Simulation summary

| compound | symmetry | system | method | result |
|---|---|---|---|---|
| TaAgSeS2 | Cmcm, #63 | - | PET-OMAD-S (machine-learned potential) | volume 19.2 Å³/atom |
| Ga4Al2N3P3 | R3 | - | WC | calculated gap between filled and empty levels 0.000 eV |
| Ga2La6BC | Cm, #8 | - | SevenNet-0 (machine-learned potential) | energy of formation -0.23 eV/atom |
| AgGe2As3 | Cc | - | MACE-MPA-0 (machine-learned potential) | volume 24.5 Å³/atom |
| Fe3Al2Si | P63/mmc | neutral Al vacancy, 36-atom cell | PBEsol+DMFT | largest lasting moment of a d shell in the paramagnet 1.103 μB; largest instantaneous moment of a d shell 1.960 μB |
| BiY4La4Sb3 | I4mm, #107 | - | PBEsol | volume 30.4 Å³/atom |
| Zn3Mg4 | P6/mmm, #191 | neutral V_Zn center, periodic cell with 42 atoms | r2SCAN | density of states within about 0.4 eV of the Fermi level 0.313 states/eV per atom |
| TiMoAl4 | Imma | (110) surface, 8.2 Å film | r2SCAN | calculated band gap 0.00 eV |
| Mg9Si5 | P6_3/m, #176 | Ga_Si center (site 2 of 3), 1 out of 10 | r2SCAN | substitution energy 0.19 eV |
| Ni2Ti13 | P-1, #2 | (010) slab, film thickness 12.8 Å | r2SCAN | density of states within about 0.2 eV of the Fermi level 1.143 states/eV per atom |
| Ni2ZrGe2 | I4/mmm | Si substituting for Ge, 1 in 10 | HSE06 | substitution energy -0.63 eV |
| NbAlO4 | I4_1md, #109 | (110) slab, film thickness 9.1 Å | HSE06 | calculated band gap 4.22 eV |